Simulation summary

We ran ωB97M-V//ωB97X-D3(BJ) on gaseous SbO2(OH) (name: hydroxodioxoantimony) (remark: not checked against measurements; spin-contaminated) and found that its anion vertical detachment energy is 3.85 eV. We ran rev-vdW-DF2 on the sublimation Ga2(C6H14N3)2(Et)4(s) → Ga2(C6H14N3)2(Et)4(g) (molecular crystal, space group P-1, 1 formula unit per primitive cell) (remark: this method missed its lab check on differences between like compounds; this functional's sublimation energies depend on the pseudopotentials) and found that its static sublimation energy (no vibrations) is 160.0 kJ/mol, its sublimation enthalpy at 298 K (estimated as the static energy minus 2RT) is 155.0 kJ/mol, its energy to separate the crystal into unrelaxed molecules is 164.5 kJ/mol and its energy change of a free molecule on relaxing from its shape in the crystal is -4.6 kJ/mol. When a Ga atom (bonded to 4 O; 3.15 Å from the defect) at interstitial H (charge +1; as a hydroxyl; nearest metals Ga at 2.4 Å, Ga at 2.7 Å, In at 2.8 Å, Ga at 3.1 Å and Ga at 3.4 Å) in amorphous In-Ga-Zn oxide (In:Ga:Zn = 3:2:1) is calculated with r2SCAN (remark: such values missed their lab check; a learned potential made the glass), the quadrupole coupling C_Q of ⁷¹Ga is 12.1 MHz and the field-gradient asymmetry η is 0.46. When an interstitial copper atom (Cuᵢ) in 4H-SiC (4H polytype, charge +1, no free-carrier scattering, 1e20 defects/cm³, averaged over directions) is calculated with PBEsol (partly with r2SCAN force constants) + T-matrix and Boltzmann transport (remark: the same calculation in r2SCAN missed its lab check on dopants that give free carriers; the defect's scattering is probably a little low; from a small supercell, whose images affect the defect strongly), the reduction of the lattice thermal conductivity at 300 K is 59 % and the added thermal resistivity at 300 K is 3.4 m K/kW. We ran r2SCAN on diffusion of interstitial zinc in wurtzite GaN [P6₃mc] (path: the lowest for long-range travel within one plane, charge +2) (remark: a rival form or path lies close; not checked against measurements) and found that its lowest principal value of the saddle's elastic dipole less the ground state's orientation average (positive if it expands the crystal) is -0.1 eV, its middle principal value of the saddle's elastic dipole less the ground state's orientation average (positive if it expands the crystal) is 4.6 eV and its highest principal value of the saddle's elastic dipole less the ground state's orientation average (positive if it expands the crystal) is 10.5 eV. When the elementary step CH₂NH* + * → CH₂* + NH* on Ru(0001) is calculated with r2SCAN+rVV10//rev-vdW-DF2 (remark: not checked against measurements), the reaction energy (each species adsorbed separately) is -1.04 eV. When the surface reaction cyclo[CH₂CHCHCHCHCH](ads) → C₆H₆(ads) + H(ads) on Ir(111) is calculated with rev-vdW-DF2 (remark: this method missed its lab check), the activation barrier from the adsorbed reactant is 0.44 eV. We ran RPBE + transition-state theory with r2SCAN vibrations on Al5W [P6322] (stoichiometric crystal) (remark: the same calculation in r2SCAN missed its lab check on diffusion in compounds; a lower path may exist) and found that its Arrhenius activation energy at 300 °C of the net-transport (not tracer) diffusivity of Al (along c) is 1.98 eV, its log10 of the net-transport (not tracer) diffusivity of Al in cm²/s at 100 °C (along c) is -27.9, its log10 of the net-transport (not tracer) diffusivity of Al in cm²/s at 300 °C (along c) is -18.5 and its log10 of the net-transport (not tracer) diffusivity of Al in cm²/s at 400 °C (along c) is -15.9. We ran r2SCAN+rVV10 on the reaction Mo(MeCp)(CO)2(NO) → C8H6MoNO3* + H* (by C-H scission; Mo(MeCp)(CO)2(NO) = dicarbonyl(methylcyclopentadienyl)(nitrosyl)molybdenum) on Cu2O(100) with 5.6 bridging OH per nm² (a model of copper's native oxide) (1.43 nm² cell) and found that its Bader charge of the reacting Cu atom at the transition state is 0.58 e, its Bader charge of the reacting O atom at the transition state is -1.21 e, its Bader charge of the reacting C atom at the transition state is -0.45 e and its Bader charge of the reacting H atom at the transition state is 0.58 e. When the gas-phase ion-pair formation e⁻ + Pt(PF3) → Pt⁺ + PF3⁻ + e⁻ is calculated with PBE0-D3(BJ)//ωB97X-D3(BJ) (remark: not checked against measurements; includes a large, rough spin-orbit shift), the thermochemical threshold energy at 0 K is 12.09 eV. When the reaction Si-O + NH3 → Si-NH2 + H-O of one molecule with one Si-O bond in amorphous SiOCN with 11% H (modelled as Si40O40N18C10H14) (at one 1.68 Å bond picked for a low transition state, with the attacked Si bonded to 2 O, 1 N and 1 C, and the leaving O to 2 Si at an angle of 153° to the bond) is calculated with r2SCAN+rVV10 (remark: barely checked against measurements; the glass is a bond-switching model; probably about 0.2 eV too low, to judge by coupled cluster on molecules; the highest of 2 saddles), the transition-state energy (relative to the free gas and the empty glass) is 0.49 eV. We ran DD-r2SCAN on an interstitial copper atom neighboring a carbon atom occupying an oxygen lattice site (Cuᵢ–C_O) in m-HfO₂ (in its lowest form at each charge) (remark: not checked against measurements) and found that its lowest principal value of the elastic dipole (positive if it expands the crystal) (charge -1, Fermi level at the valence band top) is 12.7 eV, its middle principal value of the elastic dipole (positive if it expands the crystal) (charge -1, Fermi level at the valence band top) is 14.4 eV and its highest principal value of the elastic dipole (positive if it expands the crystal) (charge -1, Fermi level at the valence band top) is 23.4 eV. We ran LDA on wurtzite ZnO with Be on 25% of the cation sites (stress-free, one quasi-random Zn36Be12O48 cell, uniform polarization reversal through the layered hexagonal structure) (remark: not checked against measurements) and found that its switching barrier is 196.9 meV per formula unit, its energy of the reversed state relative to the start, with the dopants left in place is -2.7 meV per formula unit and its spontaneous polarization (half the charge switched along c) is 95.5 μC/cm². We ran r2SCAN + Landauer transport on the bcc Mo(110) / Sc-terminated CrB-type ScSi(010) junction (listed from the bottom up, matched at 12:6 surface cells, strained by up to 1.7%, close-packed rows parallel) (remark: this method missed its lab check on sharp joins of pure metals; an idealized interface) and found that its specific resistance is 3.04 fΩ m², its mean electron reflection probability (incident from the lower Mo) is 82.3 %, its mean electron reflection probability (incident from the upper ScSi) is 39.5 % and its Landauer conductance per area is 0.2001 ×10¹⁵ S/m². When the product complex of the gas-phase reaction MoOF4 + Si(NH2)3 → MoOF3 + SiF(NH2)3 (doublet; second reactant: a molecular model of a K centre, which is a threefold Si with an unpaired electron; surface modeled: silicon nitride) is calculated with ωB97X-D3(BJ), the Mo-F distance (bond that the reaction breaks) is 4.34 Å, the Mo-F Mayer bond order (bond that the reaction breaks) is 0.00, the Si-F distance (bond that the reaction forms) is 1.59 Å and the Si-F Mayer bond order (bond that the reaction forms) is 1.18. When an O atom (bonded to 2 In and 1 Ga; 2.64 Å from the defect) at interstitial H (charge +1; as a hydroxyl; nearest metals Ga at 2.3 Å, Ga at 2.6 Å, In at 2.8 Å, In at 3.1 Å and In at 3.1 Å) in a-InGaZnO₄ (cooling rate 3 K/ps) is calculated with LAK on r2SCAN geometries (remark: such values missed their lab check; a learned potential made the glass), the quadrupole coupling C_Q of ¹⁷O is 5.29 MHz. When the reaction SiH₃(OCH₂CF₃)(g) + e⁻ → SiH₃⁺(g) + OCH₂CF₃(g) + 2e⁻ is calculated with CCSD(T)//ωB97X-D3(BJ) (remark: not checked against measurements), the thermochemical threshold energy at 0 K is 12.90 eV. We ran ωB97X-D3(BJ) on gaseous IrO2(OH)2⁻ (singlet, anion of: dihydroxodioxoiridium) and found that its zero-point energy is 0.868 eV, its lowest harmonic wavenumber is 39 cm-1 and its highest harmonic wavenumber is 3864 cm-1. When a wurtzite-phase Al₀.₈₆Sc₀.₁₄N (0001) layer between two grounded Ru (0001) contacts (8 cation planes thick, ordered alloy with zigzag chains of the rarer cation, hcp Ru strained to fit the film, abrupt single-domain model) is calculated with r2SCAN+rVV10 (remark: not checked against measurements), the lower principal strain of the electrode to fit the film (positive if tensile) is 3.4 % and the higher principal strain of the electrode to fit the film (positive if tensile) is 3.7 %. When the reaction Al(C2H5)2(Cp)* → Al(C2H5)(Cp)* + C2H5* on Al-terminated γ-TiAl(110) is calculated with r2SCAN+rVV10//rev-vdW-DF2 (remark: this method puts whole depositions too far uphill; the slab's lower magnetic state isn't used), the reaction energy (each species adsorbed separately) is -0.18 eV. When an isolated pair of neutral Mo and Sn atoms (lowest electronic state found, relative to the separate atoms) is calculated with scalar-relativistic r2SCAN (remark: not checked against measurements), the interaction energy (2.4 Å apart) is -1.184 eV. We ran PBE0-D3(BJ) on the gas-phase reaction ZnI2 + H2S → ZnI(SH) + HI (remark: not checked against measurements) and found that its reaction enthalpy at 298 K is 55.6 kJ/mol and its reaction entropy at 298 K and 1 bar is 13 J/(mol K). We ran DLPNO-CCSD(T)/CBS//B3LYP-D4 plus ωB97M-V/SMD solvation on the aqueous cleavage of the Si-O bond of Si(OH)F2-OSiH3 (a cluster model of SiO2) by water (helped by H3PO4) (3 further explicit waters, etchant at 1 mol/L, associative path) (remark: this method missed its lab check) and found that its Gibbs energy of the reactant complex relative to the separated reactants (25 °C) is 17.7 kJ/mol, its Gibbs energy of the first transition state relative to the separated reactants (Si-O forms, 25 °C) is 47.5 kJ/mol, its Gibbs energy of the first intermediate relative to the separated reactants (adduct, 25 °C) is 42.6 kJ/mol, its Gibbs energy of the second transition state relative to the separated reactants (H transfer, 25 °C) is 54.9 kJ/mol, its Gibbs energy of the second intermediate relative to the separated reactants (adduct, 25 °C) is 51.7 kJ/mol and its Gibbs energy of the third intermediate relative to the separated reactants (adduct, 25 °C) is 50.5 kJ/mol. We ran r2SCAN with half a core hole on an O atom (neighbours Zn at 1.91 Å (which has 4 O), Zn at 1.95 Å (4 O), Zn at 1.96 Å (5 O), Zn at 2.34 Å (5 O)) in amorphous mixed oxide of indium, gallium and zinc in the atomic proportions 5:1:6 (defect-free, quenched sample 1, 1 eV broadening, energy scale calibrated to ZnO's measured peak) (remark: not checked against measurements; a learned potential made the glass) and found that its peak cross-section of the O K-edge absorption (1st of 2 peaks) is 1.16 Mb and its peak cross-section of the O K-edge absorption (2nd of 2 peaks) is 0.60 Mb.